{"compound": "Mo₃B₄", "space_group": "Immm", "method": "PET-OMAD-S (machine-learned potential)", "ΔHf [eV per atom]": -0.5}
{"compound": "InSnAs", "space_group": "F4̄3m", "method": "r2SCAN", "ΔHf [eV per atom]": 0.3}
{"compound": "V₂Nb₂CN", "space_group": "P3m1", "method": "r2SCAN", "ΔHf [eV per atom]": -0.7}
{"compound": "RbAgGaF₆", "space_group": "C2", "method": "SCAN+rVV10", "ΔHf [eV per atom]": -2.4}